Computed values

Compound	Case	Method	Remark	Result
bare (100) surface of TiN	ordered monolayer of the phosphonic acid C8H19O3P (R-PO(OH)2 → RPO3H* + ½ H2, R = octyl), 3.2 molecules/nm², 2 per cell	r2SCAN+rVV10 on rev-vdW-DF2 geometries	this kind of calculation missed its lab check; such changes were mostly too negative	work function difference (coated minus uncoated) 0.45 eV
α-SiO₂(0001) (quartz) bearing 9.7 geminal Si-OH groups per nm²	ordered monolayer of the aminosilane C22H49NSi (O-H* + R-SiMe2(NMe2) → O-SiMe2R* + HNMe2, R = octadecyl), 3.25 molecules/nm², 2 per cell	r2SCAN+rVV10 on rev-vdW-DF2 geometries	this kind of calculation missed its lab check; such changes were mostly too negative	work function change upon coating (vacuum level shift, no band bending) -1.23 eV
pristine (0001) face of the α polymorph of Al₂O₃	ordered monolayer of the amine C10H6F17N (R-NH2 → RNH2*, R = 1H,1H,2H,2H-perfluorodecyl), 2.04 molecules/nm², 2 per cell	rev-vdW-DF2	this kind of calculation missed its lab check; such changes were mostly too negative	work function change upon coating (vacuum level shift, no band bending) -0.86 eV
unmodified copper (100)	ordered monolayer of the thiol C12H10S (R-SH → RS* + ½ H2, R = biphenyl-4-yl), 4.51 molecules/nm², 2 per cell	optB88-vdW on rev-vdW-DF2 geometries	this kind of calculation missed its lab check; without the metal adatoms that real thiolates bind; such changes were mostly too negative; noisy by about 0.05 eV	work function difference (coated minus uncoated) -1.28 eV
bare anatase TiO2(101)	ordered monolayer of the carboxylic acid C19H38O2 (R-COOH → RCOO* + H*, R = octadecyl, H* on a surface anion), 5.17 molecules per nm², 2 per cell	rev-vdW-DF2	this kind of calculation missed its lab check; such changes were mostly too negative	work function change upon coating (vacuum level shift, no band bending) -0.98 eV
bare (111) surface of Cu₂O	ordered monolayer of the alcohol C4H10O (R-OH → RO* + H*, R = butyl, H* on a surface anion), 4.84 molecules/nm², 3 per cell	r2SCAN+rVV10 on rev-vdW-DF2 geometries	this kind of calculation missed its lab check; such changes were mostly too negative; a non-stoichiometric surface may be more stable; not every molecule is bonded to the surface; protons moved, so the layer isn't quite the equation's product; includes a rearrangement of the surface	work function change upon coating (vacuum level shift, no band bending) -1.70 eV
unmodified molybdenum (110)	ordered monolayer of the thiol C2H6S (R-SH → RS* + ½ H2, R = ethyl), 4.09 molecules/nm², 2 per cell	rev-vdW-DF2	this kind of calculation missed its lab check; such changes were mostly too negative	work function difference (coated minus uncoated) -1.89 eV
clean (-111) surface of monoclinic HfO₂	ordered monolayer of the phosphonic acid C8H19O3P (R-PO(OH)2 → RPO3H* + H*, R = octyl, H* on a surface anion), 2.29 molecules/nm², 1 per cell	rev-vdW-DF2	this kind of calculation missed its lab check; such changes were mostly too negative; protons moved, so the layer isn't quite the equation's product	work function change upon coating (vacuum level shift, no band bending) -1.29 eV
unmodified gold (111)	ordered monolayer of the thiol C8H18S (R-SH → RS* + ½ H2, R = octyl), 4.58 molecules/nm², 1 per cell	rev-vdW-DF2	this kind of calculation missed its lab check; without the metal adatoms that real thiolates bind; such changes were mostly too negative; without the herringbone reconstruction	work function difference (coated minus uncoated) -1.44 eV
unmodified tantalum (110)	ordered monolayer of the phosphonic acid C4H11O3P (R-PO(OH)2 → RPO3H* + ½ H2, R = butyl), 3.72 molecules/nm², 2 per cell	rev-vdW-DF2	this kind of calculation missed its lab check; such changes were mostly too negative	work function difference (coated minus uncoated) -2.39 eV
bare Co(0001)	ordered monolayer of the phosphonic acid C8H19O3P (R-PO(OH)2 → RPO3H* + ½ H2, R = octyl), 4.76 molecules per nm², 1 per cell	BEEF-vdW on rev-vdW-DF2 geometries	this kind of calculation missed its lab check; such changes were mostly too negative	work function difference (coated minus uncoated) -1.51 eV
unmodified tungsten (110)	ordered monolayer of the sulfonic acid C6H6O3S (R-SO3H → RSO3* + ½ H2, R = phenyl), 4.72 molecules/nm², 2 per cell	optB88-vdW on rev-vdW-DF2 geometries	this kind of calculation missed its lab check; such changes were mostly too negative; noisy by about 0.05 eV	work function difference (coated minus uncoated) -3.18 eV
H-terminated Si(111) (one H per surface Si atom)	ordered monolayer of the alkyne C14H26 (Si-H* + R-C≡CH → Si-CH=CHR*, R = dodecyl), 3.13 molecules/nm², 2 per cell	optB88-vdW on rev-vdW-DF2 geometries	this kind of calculation missed its lab check; such changes were mostly too negative	work function change upon coating (vacuum level shift, no band bending) -0.85 eV
bare monoclinic WO3(001)	ordered monolayer of the carboxylic acid C7H6O2 (R-COOH → RCOO* + H*, R = phenyl, H* on a surface anion), 3.69 molecules per nm², 2 per cell	r2SCAN+rVV10 on rev-vdW-DF2 geometries	this kind of calculation missed its lab check; such changes were mostly too negative; protons moved, so the layer isn't quite the equation's product	work function change upon coating (vacuum level shift, no band bending) -2.39 eV
bare (10-10) surface of GaN	ordered monolayer of the thiol C18H38S (R-SH → RS* + H*, R = octadecyl, H* on a surface anion), 2.43 molecules/nm², 2 per cell	r2SCAN+rVV10 on rev-vdW-DF2 geometries	this kind of calculation missed its lab check; such changes were mostly too negative	work function change upon coating (vacuum level shift, no band bending) -0.75 eV
clean (-111) surface of monoclinic ZrO₂	ordered monolayer of the phosphonic acid C6H7O3P (R-PO(OH)2 → RPO3H* + H*, R = phenyl, H* on a surface anion), 4.51 molecules/nm², 2 per cell	rev-vdW-DF2	this kind of calculation missed its lab check; such changes were mostly too negative	work function change upon coating (vacuum level shift, no band bending) -1.27 eV